Compound; Space group; Case; Theory; Result
hexagonal La2O3; P-3m1, no. 164; N–Hf defect pair (N_O–Hf_La), charge state +3, 4-fold coordinated O site, C1 symmetry; HSE06 at r2SCAN's lattice; bond length r(N–O) in the defect centre 1.354 Å
c-In2O3; -; N–Al defect pair (N_O–Al_In), C1 geometry, q = +2; RPBE at r2SCAN's lattice; "bond length r(N–O) in the defect centre 1.386 Å; mean Al–O distance (defect Al to 2 O neighbours) 1.875 Å"